ordered Hf$_{0.5}$Ti$_{0.5}$S$_2$ (C2/c) / r2SCAN+D3(BJ) / lattice parameter a: 11.55 Å / unit cell dimension b: 7.042 Å / lattice parameter c: 6.088 Å / mass density: 4.756 g cm⁻³ / average nearest-neighbor distance: 2.450 Å / angle β between the conventional lattice vectors a and c: 90.00 °
nitratine (nitrate of soda) (R$\bar{3}$c) / r2SCAN / lattice parameter a: 5.075 Å / lattice parameter c: 16.38 Å [measured: a = 5.07, c = 16.829 Å (soda niter (calcite type), 298 K, X-ray diffraction)]
GeSi7 (P1), P substituting for Si (site 3 of 7), 1 in 28 / PBEsol / lattice parameter a: 3.848 Å / unit cell dimension b: 6.670 Å / lattice parameter c: 6.705 Å / average bond length at the dopant site (4 nearest neighbors): 2.333 Å / ΔV$_{atom}$/V$_{atom}$: -0.859 %
MnFePtNi$_5$ (P4/mmm), Li replacing Ni (next to 4 Mn and 8 Ni), x_Li = 5% / PBEsol / lattice parameter a: 3.598 Å / lattice parameter c: 7.073 Å / average bond length at the dopant site (12 nearest neighbors): 2.525 Å / ΔV$_{atom}$/V$_{atom}$: 0.217 %
Ga5AlP4As2 (P3m1) / PBEsol / lattice parameter a: 3.885 Å / lattice parameter c: 19.24 Å
Ga$_2$AlN$_3$ (Cm), S replacing N (site 5 of 6), x_S = 16.7% / PBE / lattice parameter a: 12.38 Å / unit cell dimension b: 3.264 Å / lattice parameter c: 7.962 Å / average bond length at the dopant site (4 nearest neighbors): 2.320 Å / ΔV$_{atom}$/V$_{atom}$: 13.39 %
ScFeGe (P31m), Ru substituting for Fe, 1 in 9 / PBE / lattice parameter a: 6.542 Å / lattice parameter c: 3.931 Å / average bond length at the dopant site (6 nearest neighbors): 2.627 Å / ΔV$_{atom}$/V$_{atom}$: 0.766 %
SnSSe (P3m1), As replacing S (site 3 of 3), 1 in every 12 substituted / PBE+D3(BJ) / lattice parameter a: 3.771 Å / lattice parameter c: 17.49 Å / average bond length at the dopant site (3 nearest neighbors): 2.701 Å / ΔV$_{atom}$/V$_{atom}$: -0.711 %
W4Se5Te3 (P3m1) / PBE+D3(BJ) / lattice parameter a: 3.355 Å / lattice parameter c: 26.23 Å
zinc-blende GaSb (F-43m), Pb substituting for Ga, 1 in 16 / PBE / lattice parameter a: 6.264 Å / average bond length at the dopant site (4 nearest neighbors): 2.946 Å / ΔV$_{atom}$/V$_{atom}$: 2.593 %
Ga$_2$Al$_3$P$_2$As$_3$ (Cm) / PBEsol / lattice parameter a: 13.10 Å / unit cell dimension b: 3.951 Å / lattice parameter c: 9.672 Å / mass density: 3.868 g cm⁻³ / average nearest-neighbor distance: 2.392 Å / angle β between the conventional lattice vectors a and c: 119.5 °
PdNiSi2 (P21/m) / PBE / lattice parameter a: 5.419 Å / unit cell dimension b: 3.412 Å / lattice parameter c: 5.923 Å / mass density: 6.711 g cm⁻³ / average nearest-neighbor distance: 2.350 Å / angle β between the conventional lattice vectors a and c: 90.44 °
YInN2 (R-3m) / PBE / lattice parameter a: 3.441 Å / lattice parameter c: 16.17 Å / mass density: 6.961 g cm⁻³ / average nearest-neighbor distance: 2.400 Å / minimum distance between any two atoms: 2.399 Å
Fe3Ga (P4/mmm), under -0.75% of biaxial strain in the (001) plane / PBEsol / lattice parameter a: 3.591 Å / lattice parameter c: 3.608 Å
6H-zinc monosulfide (P6$_3$mc), Ag replacing Zn (site 2 of 3), 1 in every 18 substituted / r2SCAN / lattice parameter a: 3.812 Å / lattice parameter c: 18.78 Å / average bond length at the dopant site (4 nearest neighbors): 2.472 Å / ΔV$_{atom}$/V$_{atom}$: 0.859 %
BiSb3SeTe5 (P1) / PBEsol / lattice parameter a: 4.249 Å / unit cell dimension b: 7.379 Å / lattice parameter c: 10.25 Å